DFT-PBEsol run on W diffusion along the (20-21)[1-210] symmetric tilt grain boundary in hcp Ru (remark: the same calculation in r2SCAN missed its lab check) finished: excess energy of W on a substitutional site over the most favorable W configuration there = 0.00 eV, energy difference between the substitutional W–vacancy pair on Ru sites and the most stable state of W there = 2.04 eV